cubic calcium gallium oxide Ca3GaO(100) surface (Pm-3m); r2SCAN; surface energy: 0.77 J/m2
rhombohedral Dy31SbO48(11-20) surface (R3); r2SCAN; surface energy: 1.27 J/m2
monoclinic LuHfTaNbC4(111) surface (P2/m); r2SCAN; surface energy: 1.56 J/m2
MnB13C (Ima2), (101) surface; r2SCAN; surface energy: 2.38 J/m2
tetragonal MnFe5Al2 intermetallic (P-4m2), (212) surface plane; r2SCAN; surface energy: 1.96 J/m2
rhombohedral copper beryllium aluminum oxide CuBe3AlO5(11-23) surface (R-3m); r²SCAN+U (remark: may be polar); surface energy: 1.70 J/m2
Sc3TaFe8 (P-4m2), (113) surface; r2SCAN; surface energy: 2.43 J/m2
tetragonal NbNi8 intermetallic (I4/mmm), (411) surface plane; r2SCAN; surface energy: 2.50 J/m2